{"compound": "amorphous InGaZnO4 of low density (5.53 g/cm³)", "system": "O atom (bonded to 1 In and 3 Zn; 3.07 Å from the defect) at an O vacancy holding two H (charge 0; as two H on metals; the missing O was bonded to 2 In and 1 Zn; nearest metals In at 2.0 Å, Zn at 2.1 Å, In at 2.1 Å, Zn at 3.6 Å and Zn at 3.6 Å)", "method": "HSE06 on r2SCAN geometries", "remark": "such values missed their lab check; a learned potential made the glass; the sign means little, as η is near 1", "NQCC C_Q for ¹⁷O [MHz]": -3.27}